Al<sub>4</sub>NiCoRu<sub>2</sub> (P4mm) by HISS+SOC → D(E) averaged from about 0.2 eV below to about 0.2 eV above E<sub>F</sub> 0.211 states/eV per atom
UCoGa5 (P4/mmm), +2% uniaxial strain along [001] by MS-B86bl → D(E) averaged from about 0.2 eV below to about 0.2 eV above E<sub>F</sub> 0.697 states/eV per atom
Ga<sub>2</sub>In<sub>2</sub>STe<sub>5</sub> (Cm), +1.5% biaxial strain in the (100) plane by DFT (LDA) → D(E) averaged from about 0.2 eV below to about 0.2 eV above E<sub>F</sub> 0.099 states/eV per atom
FeNaRb<sub>2</sub>H<sub>6</sub> (P-3m1) by BEEF-vdW → D(E) averaged from about 0.2 eV below to about 0.2 eV above E<sub>F</sub> 0.574 states/eV per atom, degree of spin polarisation around E<sub>F</sub> -100 %, stiffness matrix element C11 -11.73 GPa, stiffness matrix element C12 49.23 GPa, stiffness matrix element C13 -0.34 GPa, stiffness matrix element C33 47.03 GPa
TiS<sub>2</sub> (R-3m), at 3 GPa by DFT (LDA) → D(E) averaged from about 0.2 eV below to about 0.2 eV above E<sub>F</sub> 0.231 states/eV per atom, avg. Fermi velocity v<sub>F</sub> 3.557 10⁵ m/s
MoZr<sub>2</sub>Ge<sub>6</sub> (C222) by DFT-r2SCAN → D(E) averaged from about 0.2 eV below to about 0.2 eV above E<sub>F</sub> 0.264 states/eV per atom, shear modulus (VRH average) 101.6 GPa, E<sub>VRH</sub> 243.6 GPa, polycrystalline Poisson's ratio ν (Hill average) 0.199, longitudinal sound velocity v<sub>l</sub> (polycrystalline) 5.904 km s⁻¹, polycrystalline shear wave velocity 3.620 km s⁻¹
Pd<sub>2</sub>MgCaSi<sub>2</sub> (P-3m1), -0.5% uniaxial strain along [11-20] by DFT-PBEsol → D(E) averaged from about 0.2 eV below to about 0.2 eV above E<sub>F</sub> 0.421 states/eV per atom, E(ε) − E(0) 0.176 meV/atom, applied uniaxial stress (σ > 0 for tension) -0.763 GPa
Sn2GePb (I-42d) by DFT-HSE06 → D(E) averaged from about 0.2 eV below to about 0.2 eV above E<sub>F</sub> 0.037 states/eV per atom
Ni<sub>5</sub>Ca (P6/mmm), on the lattice of GdNi5 by DFT-PBEsol → D(E) averaged from about 0.2 eV below to about 0.2 eV above E<sub>F</sub> 1.282 states/eV per atom, degree of spin polarisation around E<sub>F</sub> -39.55 %, highest spin moment of any atom 0.460 μB
Ag<sub>2</sub>BaSi (P6<sub>3</sub>/mmc) by LDA (VWN) → D(E) averaged from about 0.2 eV below to about 0.2 eV above E<sub>F</sub> 0.432 states/eV per atom
IrB (Cmcm) by DFT-HSE06 → D(E) averaged from about 0.2 eV below to about 0.2 eV above E<sub>F</sub> 0.074 states/eV per atom
SnTe<sub>2</sub> (P6<sub>3</sub>/mmc) by TPSS (remark: doubtful) → D(E) averaged from about 0.2 eV below to about 0.2 eV above E<sub>F</sub> 0.422 states/eV per atom
Al<sub>3</sub>NiTi<sub>2</sub> (R-3m) by DFT-PBEsol → D(E) averaged from about 0.2 eV below to about 0.2 eV above E<sub>F</sub> 1.067 states/eV per atom, shear modulus (VRH average) 96.63 GPa, E<sub>VRH</sub> 234.7 GPa, stiffness matrix element C11 264.4 GPa, stiffness matrix element C12 57.92 GPa, stiffness matrix element C13 79.50 GPa
Cu<sub>3</sub>Co<sub>2</sub>Zr<sub>3</sub> (P-62m), -1.5% uniaxial strain along [0001] by DFT-PBEsol → D(E) averaged from about 0.2 eV below to about 0.2 eV above E<sub>F</sub> 0.906 states/eV per atom, E(ε) − E(0) 0.509 meV/atom, applied uniaxial stress (σ > 0 for tension) -1.001 GPa
TiNb4N5 (C2/m) by DFT-PBEsol → D(E) averaged from about 0.2 eV below to about 0.2 eV above E<sub>F</sub> 0.414 states/eV per atom
Co<sub>2</sub>Fe<sub>2</sub>Mn<sub>3</sub> (R3m) by DFT-PBEsol → D(E) averaged from about 0.2 eV below to about 0.2 eV above E<sub>F</sub> 1.498 states/eV per atom
Al<sub>4</sub>FeCr<sub>3</sub> (P4/mmm) by DFT-PBEsol (remark: not the ground state) → D(E) averaged from about 0.2 eV below to about 0.2 eV above E<sub>F</sub> 0.794 states/eV per atom, degree of spin polarisation around E<sub>F</sub> -34.57 %, highest spin moment of any atom 2.431 μB
V<sub>2</sub>TaC<sub>2</sub> (R-3m), +0.8% biaxial strain in the (11-20) plane by DFT-PBEsol → D(E) averaged from about 0.2 eV below to about 0.2 eV above E<sub>F</sub> 0.545 states/eV per atom, E(ε) − E(0) 2.036 meV/atom, mean in-plane stress (negative in compression) 4.245 GPa
GaYI (P-3m1) by LDA+SOC → D(E) averaged from about 0.2 eV below to about 0.2 eV above E<sub>F</sub> 0.246 states/eV per atom
TiVIr6 (P-6m2), at 5 GPa by HSEsol → D(E) averaged from about 0.2 eV below to about 0.2 eV above E<sub>F</sub> 0.325 states/eV per atom
Ir<sub>2</sub>FeGe (Fm-3m) by DFT (LDA) → D(E) averaged from about 0.2 eV below to about 0.2 eV above E<sub>F</sub> 1.493 states/eV per atom, avg. Fermi velocity v<sub>F</sub> 1.949 10⁵ m/s, degree of spin polarisation around E<sub>F</sub> -64.74 %, highest spin moment of any atom 2.840 μB
A15 Nb<sub>3</sub>Ge, -0.5% biaxial strain in the (111) plane by DFT-r2SCAN (remark: doubtful: the cells may differ in a second way, such as a distortion that only some of them made, so their differences needn't come from the stated change) → D(E) averaged from about 0.2 eV below to about 0.2 eV above E<sub>F</sub> 1.277 states/eV per atom, E(ε) − E(0) -0.354 meV/atom, mean in-plane stress (negative in compression) -0.682 GPa
Bi<sub>2</sub>Ru (Pnnm) by DFT-PBEsol → D(E) averaged from about 0.2 eV below to about 0.2 eV above E<sub>F</sub> 0.247 states/eV per atom, shear modulus (VRH average) 59.69 GPa, E<sub>VRH</sub> 150.9 GPa, total-energy difference E − E_C2/m -17.94 meV/atom, polycrystalline Poisson's ratio ν (Hill average) 0.264, longitudinal sound velocity v<sub>l</sub> (polycrystalline) 3.901 km s⁻¹
IrAgCu2Al4 (P3m1), -1.6% uniaxial strain along [0001] by rev-vdW-DF2 → D(E) averaged from about 0.2 eV below to about 0.2 eV above E<sub>F</sub> 0.237 states/eV per atom
Pb<sub>2</sub>RuLiO<sub>6</sub> (I4/m) by rMS-RPBEl → D(E) averaged from about 0.2 eV below to about 0.2 eV above E<sub>F</sub> 0.342 states/eV per atom
Al<sub>3</sub>NiPt<sub>2</sub>Hf<sub>3</sub> (P-62m), +1.6% uniaxial strain along [0001] by DFT-PBEsol → D(E) averaged from about 0.2 eV below to about 0.2 eV above E<sub>F</sub> 0.340 states/eV per atom, E(ε) − E(0) 1.506 meV/atom, applied uniaxial stress (σ > 0 for tension) 1.357 GPa
Zn<sub>4</sub>Sr<sub>3</sub>Si<sub>2</sub> (C2/m), at 3 GPa by PBEsol+D3(BJ) → D(E) averaged from about 0.2 eV below to about 0.2 eV above E<sub>F</sub> 0.438 states/eV per atom
W2MoCo3 (Pmm2), +2.4% biaxial strain in the (010) plane, other dimensions held by HISS (remark: doubtful: the k-mesh, or the interpolation on it, may be too coarse) → D(E) averaged from about 0.2 eV below to about 0.2 eV above E<sub>F</sub> 0.649 states/eV per atom
GaZnCo<sub>2</sub>Ir<sub>2</sub>Ti<sub>2</sub> (P-4m2) by vdW-DF-C09 → D(E) averaged from about 0.2 eV below to about 0.2 eV above E<sub>F</sub> 0.472 states/eV per atom, degree of spin polarisation around E<sub>F</sub> 56.99 %, highest spin moment of any atom 0.492 μB
ScHf<sub>2</sub>N (R3m) by AM05 → D(E) averaged from about 0.2 eV below to about 0.2 eV above E<sub>F</sub> 0.822 states/eV per atom, avg. Fermi velocity v<sub>F</sub> 2.294 10⁵ m/s
MnGe<sub>2</sub> (I4/mmm) by DFT-HSE06 → D(E) averaged from about 0.2 eV below to about 0.2 eV above E<sub>F</sub> 0.413 states/eV per atom, degree of spin polarisation around E<sub>F</sub> -30.08 %, highest spin moment of any atom 4.161 μB
Li<sub>2</sub>Co<sub>5</sub>Fe (I4/mmm) by DFT-PBEsol → D(E) averaged from about 0.2 eV below to about 0.2 eV above E<sub>F</sub> 0.939 states/eV per atom, degree of spin polarisation around E<sub>F</sub> -61.90 %, highest spin moment of any atom 2.471 μB, MAE (positive for easy axis) -0.009 meV/atom, magneto-crystalline anisotropy energy (MAE) per volume (positive values favour an easy axis) -0.137 MJ/m³, orbital contribution to the magnetic moment of the most magnetic element 0.047 μB